Simulation summary

[r2SCAN+rVV10] PaZr2 in Cmcm: volume = 23.4 Å³ per atom
[DFT (PBEsol)] Cu3AsS4 in Pmn21: modulus of rigidity = 36 GPa, Young's modulus = 95 GPa; vs lab value: Cu3AsS4 (phase not stated): shear modulus 47.5 GPa (298 K, ultrasound), Young's modulus 132 GPa (298 K)